At the HSE06 hybrid DFT level, the Si–B complex (Si_Al–B_Al) in wurtzite AlN (most favourable atomic arrangement for each defect charge) (remark: a charge isn't stable at this strain; not checked against measurements) shows a formation energy at -2% (001) biaxial strain relative to the unstrained crystal, q = 0 of -295 meV.

According to HSE06 on r2SCAN geometries, a Ga atom (neighbours O at 1.84, 1.84, 1.87 and 1.88 Å; nearest metal Ga at 3.02 Å; 2.66 Å from the defect) at interstitial H (charge 0; as H on metal; nearest metals Zn at 1.8 Å, Zn at 2.3 Å, Zn at 2.4 Å, Ga at 2.7 Å and Ga at 2.8 Å) in a-GaZnO (Ga:Zn = 1:2) (remark: a learned potential made the glass; the structure isn't a minimum in HSE06; this form is never the stable one in HSE06) has an atomic s spin population ρs in the PAW sphere of -0.002 electrons, a p-orbital spin population in the atom's PAW sphere of -0.004 electrons and an atomic d spin population ρd within the PAW radius of -0.001 electrons.